Formula; Symmetry; Case; Theory; Remark; ¹⁷⁷Hf HFC principal value Aii (lowest in magnitude) [MHz]; ¹⁷⁷Hf principal hyperfine coupling constant (middle by magnitude) [MHz]; Principal component of A(¹⁷⁷Hf) with the largest absolute value [MHz]
hafnium oxide; Pca2₁, No. 29; substitutional Sc impurity at the Hf site adjacent to a substitutional Si impurity at the Hf site, charge 0, spin 1/2, about C1 symmetry, nucleus: Hf with 7 O at 2.05 to 2.37 Å, 3.57 Å from the atom with the most spin; HSE06; "a lower, rearranged state exists; the electron may be partly the host's own; the isotropic part lacks core polarization"; -3.82; -4.10; -4.30